crystal, symmetry, case, method, remark, result
ordered Sn₀.₅Ge₀.₅Se₀.₂₅Te₀.₇₅, Pm, "ultrathin sheet, 1 layer", rev-vdW-DF2, -, average nearest-neighbor distance ⟨d_NN⟩ 2.791 Å; geometric thickness (center to center of the outermost atoms) 8.843 Å; cell parameter a 4.300 Å; cell length b 4.514 Å
bismuth orthotantalate (BiTaO₄), I4₁/amd, "(110) facet, 7.9 Å film", GGA-PBEsol, -, average nearest-neighbor distance ⟨d_NN⟩ 1.933 Å; distance between the top and bottom atomic planes of the slab 7.225 Å; minimum nearest-neighbour distance 1.843 Å
Co₂Fe, -, "film with its surfaces parallel to the (0001) planes, about 12 Å thick ({111} on the underlying cubic axes), with Pt for the outermost Co", GGA-PBE, -, average nearest-neighbor distance ⟨d_NN⟩ 2.496 Å; geometric thickness (center to center of the outermost atoms) 10.71 Å; nearest-neighbour distance from a substitution site to the rest of the slab 2.682 Å
CrWSi₄ (100), C2/m, 15.3 Å film, GGA-PBEsol, doubtful, average nearest-neighbor distance ⟨d_NN⟩ 2.496 Å; distance between the top and bottom atomic planes of the slab 13.88 Å; minimum nearest-neighbour distance 2.445 Å
Al₃Cu₂ (101), I4/mmm, 8.2 Å film, GGA-PBEsol, -, average nearest-neighbor distance ⟨d_NN⟩ 2.518 Å; distance between the top and bottom atomic planes of the slab 7.282 Å; minimum nearest-neighbour distance 2.441 Å
Cu2STe, P4mm, "sheet, 1 layer", PBE+D3(BJ), -, average nearest-neighbor distance ⟨d_NN⟩ 2.373 Å; geometric thickness (center to center of the outermost atoms) 3.391 Å; cell parameter a 3.581 Å
niobium monoarsenide (NbAs), I4₁md, "(100) facet, 3.5 Å film", GGA-PBE, -, average nearest-neighbor distance ⟨d_NN⟩ 2.532 Å; distance between the top and bottom atomic planes of the slab 4.993 Å; minimum nearest-neighbour distance 2.489 Å
MgAl4, R-3m, "(10-11) surface, 7.6 Å film", GGA-PBE, -, average nearest-neighbor distance ⟨d_NN⟩ 2.751 Å; distance between the top and bottom atomic planes of the slab 6.263 Å; minimum nearest-neighbour distance 2.697 Å